DFT results

compound & space group & method & absolute difference between majority- and minority-spin VBM energies [eV] & CBM offset between the two spin channels [eV] \\
\hline
CuAl6(PO4)4(OH)8·4H2O & P-1, #2 & r2SCAN+U & 0.00 & 3.70 \\
LiSrTiF6 & Cc, #9 & r2SCAN+U & 4.63 & 0.65 \\
Sr2CePaO6 & P21/c & r2SCAN meta-GGA & 3.53 & 0.01 \\
NaYbAs2O7 & C2, #5 & r2SCAN meta-GGA & 0.56 & 2.85 \\
usovite-type Ba2CaCuFe2F14 & - & r2SCAN+U & 0.58 & 0.05 \\
Cs2Sc2US6 & C2/m, #12 & r2SCAN+rVV10 & 1.38 & 0.49 \\
gamma-Ti3O5 & - & r2SCAN+U & 3.49 & 0.31 \\
Rb4CePu3S8 & R-3m, #166 & r2SCAN+rVV10 & 2.18 & 0.77 \\
Ba2CaF8 & Cm, #8 & r2SCAN meta-GGA & 0.08 & 6.77 \\
Cs2EuBr2Cl2 & I4/mmm & r2SCAN+rVV10 & 4.05 & 0.06 \\
NaAgZr2F11 & P-1, #2 & r2SCAN meta-GGA & 0.21 & 4.28 \\
C18H32MnN2O8P2 & P-1, #2 & r2SCAN+rVV10 & 2.48 & 0.02 \\
Tl2CdUS4 & P2/m, #10 & r2SCAN+rVV10 & 0.99 & 0.43 \\
MnP2S6 & R3, #146 & r2SCAN+rVV10 & 0.02 & 0.70 \\
C12H12Cl2CuN4O10 & P-1 & r2SCAN+rVV10 & 0.46 & 0.48 \\
Ga2UBr6 & P2_1/c, #14 & r2SCAN+U & 0.11 & 1.03 \\